Simulation summary

PET-OMat-S (machine-learned potential) run on Mo₄Te₇Se, nanosheet (remark: doubtful: the cell and its end members may not have kept one structure) finished: E_mix (reference: MoSe₂ and MoTe₂ sheets of the same type) = 7.096 meV/atom